rVV10 predicts that a sheet of Cu2 S3 Zr1 [P21/m, #11] (2 layers) (remark: doubtful: the cells may differ in a second way, such as a distortion that only some of them made, so their differences needn't come from the stated change) has a calculated lowest direct band-gap energy E_dir of 0.528 eV.
MS0 gives Co1 Ni7 [Fm-3m, #225] a maximum spin magnetic moment on a single atom of 1.834 Bohr magnetons.
N12-SX gives the (110) surface of KPbF2Br [Cmcm] (10.8 Å film) a calculated lowest direct band-gap energy E_dir of 4.966 eV.
PBEsol+D3(BJ) gives a substitutional zinc impurity at the gold site in Au1 F2 [Cmce, #64] (1 in 8) a DOS within ~0.4 eV of EF of 0.370 states/eV per atom.
r²SCAN+D3(BJ)-ATM predicts that neutral indium on the niobium site (site 3 of 4) in In1 Nb15 [Pm-3m, #221] (32-atom cell) has a DOS within ~0.4 eV of EF of 1.019 states/eV per atom.
r²SCAN+D3(BJ) predicts that a sheet of InGa2Te3 [C2/m] (1 layer) has an electron affinity (EA) of 3.61 eV.
hybrid DFT (HSE06) gives neutral interstitial carbon in C1 Cl1 La2 N3 [Cmmm, #65] (28-atom cell) a calculated widest DOS gap near the Fermi level EF of 2.089 eV and a calculated HOMO-LUMO energy gap ΔEHL of 2.089 eV.
DFT (r2SCAN) gives a substitutional tellurium impurity at the antimony site (next to 3 Ga and 1 In) in Ga7 In1 P6 Sb2 [Pm, #6] (1 in 4) a unit cell dimension a of 8.135 Å, a length of lattice vector b of 4.008 Å, a c lattice constant of 11.95 Å, an average bond length at the dopant site (4 nearest neighbors) of 2.716 Å and a relative change in volume per atom of 0.470 %.
DFT (PBEsol) gives a neutral lanthanum vacancy in As4 Au1 Cu3 La2 [P-4m2, #115] (40-atom cell, from the pure elements) an energy of formation of 3.60 eV.
hybrid DFT (HSE06) predicts that Ga1 H2 K1(001) surface [Cmcm, #63] (4.5 Å film) has a calculated lowest direct band-gap energy E_dir of 2.126 eV.
HSE06+D3(BJ) gives neutral interstitial hydrogen in Hf2 S10 Ta1 Zr2 [P-3m1, #164] (45-atom cell, from the pure elements) (remark: doubtful: it includes the strain energy of another functional's geometry) an energy of formation of 1.00 eV.
BEEF-vdW predicts that Ag4 In8 La1 [C2/m, #12] (remark: doubtful: it includes the strain energy of another functional's geometry) has a formation energy from the elements of -0.08 eV per atom.